Simulation summary

rhombohedral MgS₄Te₂Zn₅ (R3, rhombohedral) by PET-OMat-S (machine-learned potential) (remark: without LO-TO splitting) => maximum zone-center phonon frequency (no LO-TO splitting) 294 cm⁻¹
tetragonal GeMgS₂ (P4/mmm, tetragonal) by GAM => bulk modulus B 58 GPa
Rh3P2 (P-4m2) by r2SCAN => ΔHf -0.76 eV atom⁻¹
orthorhombic In₂SSe₂ (Immm, orthorhombic) by r2SCAN => ρ 5.559 g/cm^3, average nearest-neighbour interatomic distance 2.677 angstrom, a 3.816 angstrom, b lattice parameter 5.652 angstrom, unit-cell edge length c 11.62 angstrom, mean In-site bond distance (CN = 6) 2.730 angstrom
orthorhombic Br₅CsNiRb (Imm2, orthorhombic), lattice parameters set to CsRbNiCl₅ values by PBEsol => magnetization M 0.12 Bohr magnetons per atom
monoclinic CdI₄Nb (C2/m, monoclinic), lattice parameters set to VCdI₄ values by rev-vdW-DF2 (remark: doubtful: a missing or small moment may come from starting with too little spin, or none) => N(E) within ~0.2 eV of EF 1.001 states/eV per atom
Fe5CoPd2Ni2 (P4/mmm) by LDA => magnetization M 1.67 Bohr magnetons per atom
monoclinic Ge₂Mn (C2/m, monoclinic) by PBEsol => ρ 7.890 g/cm^3, average nearest-neighbour interatomic distance 2.429 angstrom, a 8.742 angstrom, b lattice parameter 3.058 angstrom, unit-cell edge length c 7.146 angstrom, conventional unit-cell parameter β 118.1 deg
orthorhombic GaInSTe (Ima2, orthorhombic), 6 GPa by r2SCAN => calculated bandgap 0.00 eV
Cr7Ge (Pm-3) by r2SCAN => reflectance R at λ = 589 nm 66.63 %, n at 589 nm 4.244, n at 193 nm 1.202, Im(ñ) at 193 nm 2.551
cubic Fe₄NbRh (F-43m, cubic), parallel spin configuration by WC => volume 12.3 Å3/atom
TiFe6Ge4Si2 (P6/mmm) by PBEsol (remark: doubtful) => volume 12.4 Å3/atom
Cs2Te3 (Cmc21), -1% uniaxial strain along [100] by AM05 => conduction-band effective mass 0.48 mₑ
triclinic C₇H₆FN₃O₄S₂ (P1, triclinic), (001)-plane biaxial strain: +2.4% by HSE06+D3 => calculated direct gap Eg,dir 4.743 eV
Zr3Pd2Si4 (C2/m) by r2SCAN-L => N(E) within ~0.2 eV of EF 0.400 states/eV per atom
ZrIn6 (Fm-3m) by r2SCAN => ΔHf -0.17 eV atom⁻¹